Simulation summary

We ran HSE06 on r2SCAN geometries on an O atom (bonded to 3 In and 1 Zn; 3.04 Å from the defect) at an O vacancy holding two H (charge 0; as two H on metals; the missing O was bonded to 2 In and 1 Zn; nearest metals In at 2.0 Å, In at 2.4 Å, Zn at 3.2 Å, Ga at 3.3 Å and Ga at 3.6 Å) in amorphous InGaZnO4 (remark: such values missed their lab check; a learned potential made the glass) and found that its ¹⁷O quadrupole coupling C_Q (eQV_zz/h) is -1.37 MHz.